SevenNet-0 (machine-learned potential) gives ordered Cd₀.₂₅Hg₀.₂₅Zn₀.₅S [R3m, no. 160] an elastic stiffness coefficient c44 of 15.93 GPa, a polycrystalline Poisson's ratio ν (Hill average) of 0.352, a longitudinal acoustic velocity (polycrystalline average) of 4.059 km/s, an aggregate shear-wave velocity VS of 1.940 km/s and an elastic Debye temperature θD of 227.4 K.